According to DD-r²SCAN, Cl on C's site next to interstitial C in 4H-SiC in P63mc (on the hexagonal site of C, net spin 0 μB at charge +1 and 1 μB at charge 0, in a metastable form at charge +1) (remark: it has rearranged away from the named sites; such values missed their lab check) has a vertical emission energy if radiative (electron capture at charge +1) of 0.57 eV, a vertical photoionization energy (electron release from charge 0) of 1.63 eV, a vertical emission energy if radiative (hole capture at charge 0) of 1.87 eV and a vertical photoionization energy (hole release from charge +1) of 2.93 eV.
According to r2SCAN meta-GGA, interstitial H in amorphous In-W-Zn-O with an In:W:Zn atomic ratio of 3:1:2 (q = +1, hydroxyl site: O coordinated by In (2.22 Å), In (2.32 Å), W (2.32 Å), next O 2.11 Å away from H) (remark: a learned potential made the glass; this method's wavenumbers just missed their lab check) has a harmonic O-H stretch wavenumber of 3706 cm-1, a O-H bond length of 0.968 Å and a Bader charge of H of 0.60 e.
At the LAK with a full core hole on r²SCAN geometries level, an O atom (neighbours Zn at 1.96 Å (which has 4 O), Zn at 1.98 Å (4 O), Zn at 2.01 Å (4 O), In at 2.20 Å (6 O); 2.57 Å from the defect) at an O vacancy (charge 0; the missing O was bonded to 1 Ga and 3 Zn; nearest metals Ga at 1.4 Å, Zn at 1.7 Å, Zn at 2.0 Å, Zn at 2.2 Å and In at 2.9 Å) in a-In–Ga–Zn–O with cation ratio In:Ga:Zn = 1:1:2 (remark: such values missed their lab check; a learned potential made the glass) shows a shift of the onset of the O K-edge absorption (relative to the same atom without the defect) of -0.06 eV and a shift of the centroid of the O K-edge absorption (relative to the same atom without the defect) of 0.04 eV.
At the DFT (PBEsol) level, silicon atoms randomly occupying aluminum lattice sites in IrAl in #221 (defect-to-lattice-site ratio 6.1:100, corresponding to 12% of the aluminum positions) (remark: a cell changed shape, which a film might not allow) shows a shortest distance from Si to the nearest Si of 2.99 Å, a shortest distance from Si to the nearest Al of 2.87 Å, a shortest distance from Si to the nearest Ir of 2.47 Å, a shortest distance from Al to the nearest Al of 2.79 Å, a shortest distance from Al to the nearest Ir of 2.51 Å and a shortest distance from Ir to the nearest Ir of 2.80 Å.
At the r2SCAN meta-GGA level, an Al atom occupying a Hf lattice site complexed with a W atom occupying a Hf lattice site (Al_Hf–W_Hf) in monoclinic hafnium oxide in #14 (most stable geometry for each charge state) (remark: not checked against measurements) shows a relaxation volume (charge -1, Fermi level at the valence band top) of -5.9 Å³ and a relaxation volume (charge -1, Fermi level at the conduction band bottom) of -6.8 Å³.
At the DFT (PBEsol) level, the band of the O-H stretch of OH bonded to Si (one mode per cell) at the reacting site after the step Zr-O-H* + HfCl4 → Zr-O-HfCl3* + HCl (earlier: ZrCl4 binds at O-H and loses Cl as HCl, then H2O replaces the grafted group's Cl with OH, releasing HCl (three times)) on α-cristobalite SiO2(101) with a single-silanol density of 4.9 nm⁻² (supercell cross-section 1.6 nm²) (remark: not checked against measurements; the product may have lower forms; rough, from few k-points) shows an infrared intensity (per cell, summed over both in-plane directions) of 320 km/mol.
At the HSE06 hybrid DFT level, an Al atom occupying a Zr lattice site complexed with a Cl atom occupying an O lattice site (Al_Zr–Cl_O) in monoclinic zirconia (charge +1, spin 1/2, on the O site with 3 Zr at a mean 2.09 Å, about C1 symmetry, nucleus: O with 1 Al at 1.97 Å and 3 Zr at 2.18 to 2.60 Å, 2.65 Å from the atom with the most spin) (remark: this charge is never the stable one) shows a principal ¹⁷O hyperfine value (smallest in size) of -1.06 MHz, a principal ¹⁷O hyperfine value (middle in size) of -1.10 MHz, a principal ¹⁷O hyperfine value (largest in size) of -25.9 MHz and a core-polarization part of the isotropic ¹⁷O hyperfine coupling of 6.80 MHz.
According to LDA on r²SCAN+rVV10 geometries, an isolated slab with 6 metal-atom layers built from bulk ferroelectric Pca21 Hf0.5Zr0.5O2 in the (111) orientation (polar axis c, Hf and Zr in alternate planes, with 1 × (OH⁻ added on the positive face and H⁺ added on the negative face), doped with 2 Gd for Hf and 1 O vacancy per 45 Å² cell, dopants in the outermost cation layer at the polarization's positive face) (remark: not checked against measurements; includes a lasting rearrangement of the host) has a solution energy (taking up bixbyite Gd2O3 and giving off monoclinic HfO2) of -0.999 eV per Gd.
According to DFT (PBEsol), the Co monomer on Cu(111) with a quarter of the first-layer atoms replaced by Pb (remark: not checked against measurements; the added element's arrangement is assumed) has a hopping diffusion barrier in the easiest direction of 0.627 eV and a barrier for exchange with a surface atom of 1.091 eV.
According to PBE0-D3(BJ)/SMD//B3LYP-D4, the aqueous reaction H3PO4 + In(OH)2(NHInF2(H2O))(H2O) → P(O)(OH)2(OInF2(H2O)) + In(OH)2(NH2)(H2O) (1 M undissociated species in pure water, implicit solvent only) (remark: checked against only a few measurements) has a Gibbs energy of reaction at 25 °C of -20.0 kJ/mol.
At the HSE06 on r²SCAN geometries level, an O atom (bonded to 3 In and 1 Zn; 3.67 Å from the defect) at an O vacancy (charge +2; the missing O was bonded to 3 In; nearest metals In at 1.8 Å, In at 2.4 Å, In at 2.5 Å, In at 3.2 Å and In at 3.3 Å) in a-In–Ga–Zn–O with cation ratio In:Ga:Zn = 10:1:1 (remark: such values missed their lab check; a learned potential made the glass) shows a quadrupole coupling C_Q of ¹⁷O of 3.83 MHz.
At the optB88-vdW//rev-vdW-DF2 level, the reaction AlH3(N(CH3)3)* → AlH2(N(CH3)3)* + H* on Al-terminated θ-CuAl2(001) precovered with 21.9 Cu per nm² (cell cross-section 1.46 nm^2) (remark: the same calculation in rev-vdW-DF2 missed its lab check on clean surfaces' barriers; the layer has a lower arrangement that the search missed; the surface itself rearranges; counts from the reactant's rearranged layer; the layer is metastable) shows an energy of the transition state relative to the gas-phase reactant of -2.35 eV and an energy of the transition state less that on the clean surface, both relative to the gas of -1.32 eV.